crystal	system	functional	remark	result
amorphous SiO2 surface bearing 4.1 OH groups per nm²	reaction O-H* + (O)2GaMe* → (O)3Ga* + CH4 (later ligand exchange; following O-H* + GaMe3 → O-GaMe2* + CH4 and then O-H* + O-GaMe2* → (O)2GaMe* + CH4; the grafted Ga is bonded to two O of the surface), 1.45 nm² cell	transition-state theory on rev-vdW-DF2//r2SCAN+rVV10	r2SCAN+rVV10 missed its lab check on barriers; may be largely strain; one patch of a glass that a learned potential made	log10 of the rate constant of crossing the barrier in s⁻¹ (100 °C) -16.7; log10 of the rate constant of crossing the barrier in s⁻¹ (200 °C) -10.6; log10 of the rate constant of crossing the barrier in s⁻¹ (300 °C) -6.6; log10 of the rate constant of crossing the barrier in s⁻¹ (400 °C) -3.8
H-covered Si(001)-2×1, strained by −1.5% in its plane	reaction Ge (second layer) + Si (top layer) → Ge (top layer) + Si (second layer) (direct exchange between the top two layers; the two bonded atoms swap places directly, with no adatom or vacancy to help), 2.29 nm² cell	transition-state theory on rev-vdW-DF2//r2SCAN+rVV10	not checked against measurements; a spin crossing wasn't calculated; a structure isn't fully relaxed; its electronic state is in doubt	log10 of the rate constant of crossing the barrier in s⁻¹ (400 °C) -9.8; log10 of the rate constant of crossing the barrier in s⁻¹ (600 °C) -4.3; log10 of the rate constant of crossing the barrier in s⁻¹ (800 °C) -0.8; log10 of the rate constant of crossing the barrier in s⁻¹ (1000 °C) 1.5
clean Si(001)-(2×1) apart from the reaction site	reaction GaCH3* → Ga* + CH3* (decomposition of an adsorbed fragment; the group's CH3 moves to a surface Si atom that is two bonds from its site) bridging the two atoms of one dimer (Si and Si), 2.36 nm² cell	transition-state theory on r2SCAN+rVV10	this method missed its lab check on barriers; the surface rearranged as it relaxed	log10 of the rate constant of crossing the barrier in s⁻¹ (from the start of the path, 400 °C) 5.7; log10 of the rate constant of crossing the barrier in s⁻¹ (from the start of the path, 600 °C) 7.2; log10 of the rate constant of crossing the barrier in s⁻¹ (from the start of the path, 800 °C) 8.2; log10 of the rate constant of crossing the barrier in s⁻¹ (from the start of the path, 1000 °C) 8.9
H-precovered 4H-SiC(0001) surface with bilayer steps, bare only where the reaction needs open sites	reaction PH2* → PH* + H* (decomposition of an adsorbed fragment; the group's H moves to a surface C atom that is two bonds from its site) at two neighbouring atoms of a step's edge (C-PH2 and bare C), 2.62 nm² cell	transition-state theory on ωB97M-V//r2SCAN+rVV10	r2SCAN+rVV10 missed its lab check on barriers	log10 of the rate constant of crossing the barrier in s⁻¹ (from the start of the path, 1100 °C) 10.5; log10 of the rate constant of crossing the barrier in s⁻¹ (from the start of the path, 1350 °C) 10.9; log10 of the rate constant of crossing the barrier in s⁻¹ (from the start of the path, 1600 °C) 11.2
GaAs (001) (clean, c(4x4) beta reconstruction)	reaction PH2C(CH3)3(g) → PHC(CH3)3* + H* (dissociative adsorption) at the two atoms of one dimer (bare As and bare As), the dimer is the middle one of its block, 1.28 nm² cell	transition-state theory on rev-vdW-DF2//r2SCAN+rVV10	r2SCAN+rVV10 missed its lab check on barriers	log10 of the rate constant of crossing the barrier in s⁻¹ (from the adsorbed state, 400 °C) -0.5; log10 of the rate constant of crossing the barrier in s⁻¹ (from the adsorbed state, 550 °C) 1.9; log10 of the rate constant of crossing the barrier in s⁻¹ (from the adsorbed state, 700 °C) 3.6